DFT results

Within WC, ZrTi2Nb6(100) (C2/m, no. 12) (9.6 Å thick layer) is found to have a work function Φ of 3.13 eV.